Computed values

hexagonal Ge$_{3}$Si (space group #186) | GFN1-xTB (tight binding) (remark: without LO-TO splitting) | highest optical phonon frequency at Γ 323 cm^-1
beta-ditantalum nitride, +2.4% [0001] uniaxial strain, lateral dimensions fixed | GGA-PBE | average distance from each atom to its closest neighbor 2.176 Å | shortest Ta–neighbor distance in the first coordination shell 2.172 Å | maximum first-shell Ta–neighbour separation r$_{max}$ 2.189 Å